Computed values

## bare Mo(110), reaction [C2H5O]* + Mo(cht)(CO)3 → [C2H5O]Mo(cht)(CO)2* + CO (Mo(cht)(CO)3 = tricarbonyl(cycloheptatriene)molybdenum) at a full inhibitor layer of ethanol (bound by EtOH → C2H5O* + ½ H2; 5.9 per nm²), 1.54 nm² cell, gas at 10 Pa
transition-state theory on r2SCAN+rVV10 results
remark: not checked against measurements; from a constrained structure, not a true saddle; the constraint may raise the top; with estimated vibrations
log10 of the frequency factor for reaction of the adsorbed molecule in s⁻¹ at 250 °C: 9.7
log10 k_fwd (k_fwd in s⁻¹, adsorbed reactant) at 250 °C: -9.5

## NH2/NH-terminated β-Si3N4(0001) (6.0 and 6.0 nm⁻², respectively), reaction N-SiH2I* + H → N-SiHI* + H2 (hydrogen abstraction by a radical; following N-H* + SiH2I2 → N-SiH2I* + HI; the grafted Si is bonded to one NH of the surface), simulation box cross-sectional area: 1.50 nm2
r2SCAN+rVV10 results
remark: no other adsorption site was searched
ΔZPE of adsorption prior to reaction: 0.02 eV

## adsorbate-free Ru(0001), C atom (bonded to H, 2 C and Zr; one of 5 alike) of intact adsorbed ZrCp(NMe2)3, θ = 0.99 nm⁻²
r2SCAN+rVV10 results
bond distance R(C–H): 1.08 Å
smallest bonded C–C distance: 1.40 Å
maximum C–C bond length: 1.42 Å
bond distance R(C–Zr): 2.64 Å
vertical distance above the highest heavy atom of the adsorbate-free surface: 5.1 Å

## amorphous In-Ga oxide (In:Ga = 3:1), Ga atom (bonded to 4 O; 2.84 Å from the defect) at an O vacancy holding two H (charge +2; as one H on metal and a hydroxyl; the missing O was bonded to 1 In and 2 Ga; nearest metals In at 1.8 Å, Ga at 1.8 Å, Ga at 2.7 Å, Ga at 2.9 Å and Ga at 3.5 Å)
r²SCAN results
remark: such values missed their lab check; a learned potential made the glass
⁷¹Ga QCC (C_Q): 11.7 MHz
electric-field-gradient (EFG) asymmetry η: 0.32